At the r2SCAN+rVV10 level, Ce-substituted Pca2₁ HfO$_2$, 6.25% of cation sites (-3% biaxially strained (001) film, disorder represented by a single Hf$_{30}$Ce$_2$O$_{64}$ SQS, concerted polarization flip via Pbcm as the oxygens pass between cations from one side of their plane to the other) (remark: this method missed its lab check; real films switch at far lower fields) shows an intrinsic coercive field from the path's steepest slope (forward) of 18.6 MV/cm and an intrinsic coercive field from the path's steepest slope (backward) of 18.6 MV/cm.

At the PBEsol (partly with r2SCAN force constants) + T-matrix and Boltzmann transport level, a substitutional gold impurity at the silicon site in 4H-SiC (P6$_3$mc) (4H, Si(h) site, neutral charge state, 3 unpaired electrons, defect concentration 1×10²⁰ cm⁻³) (remark: the same calculation in r2SCAN missed its lab check; leaves out scattering by the defect's spin or reorientation; from a small supercell, whose images affect the defect strongly) shows a mean phonon-defect scattering rate (2 THz) of 13 ns⁻¹, a mean phonon-defect scattering rate (3 THz) of 960 ns⁻¹, a mean phonon-defect scattering rate (4 THz) of 65 ns⁻¹, a mean phonon-defect scattering rate (6 THz) of 41 ns⁻¹, a mean phonon-defect scattering rate (8 THz) of 78 ns⁻¹ and a mean phonon-defect scattering rate (12 THz) of 100 ns⁻¹.

According to rev-vdW-DF2, cleavage of chlorine from surface-bound SiCl$_3$, with SiCl$_2$ and Cl both staying adsorbed, on TaSi$_2$(10$\bar{1}$2) terminated by silicon (remark: this method missed its lab check) has an activation barrier from the adsorbed reactant of 0.21 eV.

At the HSE06 on r2SCAN geometries level, an O atom (neighbours Ga at 1.89 Å (which has 4 O), In at 2.22 Å (5 O), In at 2.22 Å (6 O), In at 2.27 Å (5 O); 2.71 Å from the defect) at an O vacancy (charge +1; the missing O was bonded to 2 In and 2 Zn; nearest metals Zn at 1.8 Å, In at 2.0 Å, Zn at 2.1 Å, In at 2.4 Å and Ga at 3.4 Å) in InGaZnO$_4$ (amorphous, quench rate = 270 K/ps) (remark: not checked against measurements; a learned potential made the glass; it may ionize in a larger cell; this form is never the stable one in HSE06) shows an isotropic ¹⁷O hyperfine coupling of -69.7 MHz, a principal ¹⁷O hyperfine value (smallest in size) of -61.6 MHz, a principal ¹⁷O hyperfine value (middle in size) of -62.2 MHz and a principal ¹⁷O hyperfine value (largest in size) of -85.4 MHz.

At the r2SCAN+rVV10//rev-vdW-DF2 level, Ta(HBr)(NH$_2$)Br* → Ta(NH$_2$)Br* + HBr* on TaN(10$\bar{1}$1) (ε phase, N-term.) (remark: the same calculation in rev-vdW-DF2 missed its lab check) shows an activation barrier from the adsorbed reactant of 0.10 eV.

According to rev-vdW-DF2//r2SCAN+rVV10, atomic O adsorbed on chlorinated α-Al2O3(0001), with 5.1 terminal Cl and 5.1 bridging OH per nm² (coverage 0.73 per nm²) (remark: not checked against measurements; at best metastable, as a reacted form is lower in r2SCAN+rVV10; a bond of the surface opens) has an adsorption energy (negative if bound) of -2.08 eV and an adsorption energy (against half a free O2 molecule) of 1.00 eV.

At the ωB97M-V/SMD//B3LYP-D4 level, H$_2$SO$_4$-induced B–O bond rupture in aqueous solution for the borosilicate glass model B(OH)$_2$-OSi(OH)$_3$ (3 additional explicit water molecules, 1 M preassociated etchant, associative pathway) (remark: this method missed its lab check) shows a Gibbs energy of the product complex relative to the separated reactants (25 °C) of 37.7 kJ/mol.

According to PBEsol ΔSCF on r2SCAN+rVV10 geometries, a C atom (in C8H10O2Ru; bonded to 3 C and Ru; one of 2 alike) of reacted tricarbonyl(2,3-dimethylbutadiene)ruthenium (split into C8H10O2Ru (on Al and Ru) and CO (on Ru)) on clean RuAl(110) surface (surface coverage 1.00 nm⁻²) (remark: its lab check passed, but had no case like this; other products may be lower; a charge-transfer final state, so the main line may lie higher) has a core-level C 1s binding energy (from the Fermi level, calibrated to one measured line) of 284.49 eV.

According to ωB97M-V//r2SCAN+rVV10, the reaction Mg(C2H5)2* → Mg vacancy + Mg(C2H5)2(g) at a top Mg atom (originally bonded to 5 Cl) on MgCl$_2$(10$\bar{1}$4) surface (surface unit cell of 1.56 nm²) (remark: not checked against measurements) has a desorption energy of the etch product of 2.50 eV.

According to PBEsol on rescaled r2SCAN geometries, a free-standing 2.1 nm diameter [111] nanowire of Al (Fm$\bar{3}$m) (151 atoms per period) (remark: this method missed its lab check on elements' work functions) has a work function of 4.12 eV.

At the DD-r2SCAN + one-dimensional multiphonon theory with HSE06 coupling level, a substitutional tellurium impurity at the oxygen site in monoclinic ZrO$_2$ (P2$_1$/c) (O site surrounded by 4 Zr atoms averaging 2.21 Å away, m$_{tot}$(q = +5) = 1 μB, m$_{tot}$(q = +4) = 0 μB, q = +4 not in its ground-state configuration) (remark: it has rearranged away from the named sites; one charge is never the lowest (negative U); an unsure charge correction; the host also self-traps holes; the repulsion is overstated; depends on where the coupling is taken; such values missed their lab check badly, and real capture can be far faster) shows a direct multiphonon capture cross-section at 300 K (hole capture at charge +4) of 5e-24 cm².

According to ωB97M-V//ωB97X-D3(BJ), anion dissociation (MoClBr⁻ → MoCl⁻ + Br, gas phase) (remark: not checked against measurements; a ground state's spin is unsure) has a dissociation energy at 0 K of 4.61 eV.

According to r2SCAN with HSE06 band edges + a hydrogenic model with r2SCAN's band mass, interstitial H in Ta3N5 (Cmcm) (in the growth that favours it most, with chemical potentials relative to the elements of -0.71 eV for H) (remark: a lower state may be missing; not checked against measurements) has a formation energy with Fermi level at valence band top (charge 0) of 1.43 eV.

According to TASK, interstitial O near the interface of amorphous HfO2 on amorphous SiO2 (0.7 Å into the amorphous SiO2 from interface 2, bonded to 1 Hf + 1 Si at charge 0, bonded to 2 Hf + 1 Si at charge -2) (remark: one site in one model; a metastable level in HSE06; its depth differs with its charge; the same calculation in HSE06 missed its lab check) has a transition level above valence band of amorphous HfO2 (-1/-2) of 0.81 eV.

At the r2SCAN+rVV10 level, Al3 cluster on Mo(110) (unreacted with the surface) (remark: this method missed its lab check) shows an energy of the heaped or upright form less the flat-lying form of 2.07 eV.

According to r2SCAN+rVV10, monoclinic (P21/c) Hf0.5Zr0.5O2 with Y on 6.25% of the cation sites, Ge on 3.12% of the cation sites and compensating vacancies on 1.56% of the O sites (stress-free, one quasi-random Zr15Hf14Y2GeO63 cell) has a monoclinic angle of 99.4 degrees and a volume per cation site of 35.02 Å³.